Ba2SiS4 (Pnma): calculated and measured properties

### Density
| source | value | notes |
|---|---|---|
| expt. | 3.88 g/cm³ | orthorhombic, direct density measurement |
| expt. | 3.936 g/cm³ | orthorhombic, single crystal, X-ray density |
| r2SCANh | 3.86 g/cm³ | calculated |
| DFT-r2SCAN | 3.85 g/cm³ | calculated |
| r2SCAN+rVV10 | 3.94 g/cm³ | calculated |